Calculated properties

Q: What does RPBE give for a (121)-oriented surface of MnCu4 (I4/m) (slab: large)?
A: The adsorption energy of H by RPBE is -0.29 eV, the adsorption energy of N by RPBE is 1.07 eV and the adsorption energy of H less that of N by RPBE is -1.354 eV.

Task: estimate the RPBE result for a (010)-oriented surface of DyPdGa2 (Cmcm).
Answer: adsorption energy of H by RPBE 0.01 eV, adsorption energy of S by RPBE -1.87 eV and adsorption energy of H less that of S by RPBE 1.88 eV

Task: estimate the RPBE result for a (010)-oriented surface of Mg5Pd6Bi (Cmmm).
Answer: adsorption energy of H by RPBE -0.26 eV

Task: estimate the RPBE result for CeNi2GeN (Cmcm) (remark: −0.57 eV on another face).
Answer: adsorption energy of H by RPBE -0.10 eV

Q: What does RPBE give for a (012)-oriented surface of NiPt3Si4 (P21/m)?
A: The adsorption energy of H by RPBE is -0.638 eV, the adsorption energy of CO by RPBE is -0.53 eV and the adsorption energy of H less that of CO by RPBE is -0.11 eV.

Task: estimate the RPBE result for Zr5Sb3N (P63/mcm).
Answer: adsorption energy of H by RPBE -0.884 eV

Q: What does RPBE give for the (001) surface of TaMoN (P4/nmm)?
A: The adsorption energy of H by RPBE is -0.30 eV.

Q: What does RPBE give for a (100)-oriented surface of Zr2Ti2Co2Ga5 (P2/m)?
A: The adsorption energy of H by RPBE is -0.69 eV, the adsorption energy of N by RPBE is -1.83 eV and the adsorption energy of H less that of N by RPBE is 1.14 eV.

Task: estimate the RPBE result for the (110) surface of PaTc2Al (Fm-3m).
Answer: adsorption energy of H by RPBE -0.56 eV, adsorption energy of S by RPBE -2.18 eV and adsorption energy of H less that of S by RPBE 1.62 eV

Q: What does RPBE give for a (10-10)-oriented surface of NaMo3Te3 (P63/m) (remark: relaxed again to a volume 10% larger than its try's)?
A: The adsorption energy of H by RPBE is 0.76 eV.

Task: estimate the RPBE result for a (103)-oriented surface of ErCu2Ge2 (I4/mmm).
Answer: adsorption energy of H by RPBE 0.22 eV, adsorption energy of S by RPBE -1.38 eV and adsorption energy of H less that of S by RPBE 1.60 eV

Task: estimate the RPBE result for a (112)-oriented surface of ZrPd5Si (P4/mmm).
Answer: adsorption energy of H by RPBE -0.53 eV, adsorption energy of CO by RPBE -1.08 eV and adsorption energy of H less that of CO by RPBE 0.55 eV

Task: estimate the RPBE result for the (0001) surface of Rb2Pd2Hg (R-3m).
Answer: adsorption energy of H by RPBE 0.02 eV

Task: estimate the RPBE result for the (111) surface of U2Ni21B6 (Fm-3m).
Answer: adsorption energy of H by RPBE -0.53 eV

Q: What does RPBE give for the (130) surface of ZrNb2SiC (Cmcm)?
A: The adsorption energy of H by RPBE is -1.07 eV.

Q: What does RPBE give for Pr2ZnBi4 (P-4m2) (remark: −0.16 eV on another face)?
A: The adsorption energy of H by RPBE is 0.26 eV.

Q: What does RPBE give for a (001)-oriented surface of SrIr4Ge6 (I-42m) (slab: large)?
A: The adsorption energy of H by RPBE is -0.57 eV, the adsorption energy of CO by RPBE is -1.57 eV and the adsorption energy of H less that of CO by RPBE is 1.00 eV.

Task: estimate the RPBE result for SrGaAs (Pnma).
Answer: adsorption energy of H by RPBE -0.01 eV

Task: estimate the RPBE result for a (001)-oriented surface of Li4Pd3Ga (Immm).
Answer: adsorption energy of H by RPBE -0.35 eV, adsorption energy of S by RPBE -2.691 eV and adsorption energy of H less that of S by RPBE 2.34 eV

Q: What does RPBE give for the (011) surface of orthorhombic NiGe (Pnma)?
A: The adsorption energy of H by RPBE is 0.01 eV, the adsorption energy of S by RPBE is -0.60 eV and the adsorption energy of H less that of S by RPBE is 0.60 eV.

Task: estimate the RPBE result for LaCu3Si2 (C2/m).
Answer: adsorption energy of H by RPBE -0.31 eV

Q: What does RPBE give for CaCu2Si2 (I4/mmm)?
A: The adsorption energy of H by RPBE is -0.354 eV, the adsorption energy of CO by RPBE is -0.48 eV and the adsorption energy of H less that of CO by RPBE is 0.12 eV.

Q: What does RPBE give for the (101) surface of SmPd2Si (Pnma)?
A: The adsorption energy of H by RPBE is -0.44 eV.

Task: estimate the RPBE result for a (101)-oriented surface of YNiSn (Pnma).
Answer: adsorption energy of H by RPBE -0.74 eV